MACE-MPA-0 (machine-learned potential) gives ordered Cd$_{0.5}$Hg$_{0.25}$Zn$_{0.25}$Se$_{0.25}$S$_{0.75}$ (No. 25) a bulk modulus K of 51 GPa.